DFT results

Crystal  Space group  experiment  Functional  Formation enthalpy [eV/atom]
Al4As2Se3  I41/amd  -  r2SCAN+rVV10  -0.80
ZrRe6B3  P63mc  -  r²SCAN  -0.29
O2 Sr1  P1  O2 Sr1 (I4/mmm): formation enthalpy -153.6 kcal/mol (298 K)  r2SCANh  -1.83
S2 Sb2 Se1  Pnma  -  HSE06+D3  -0.29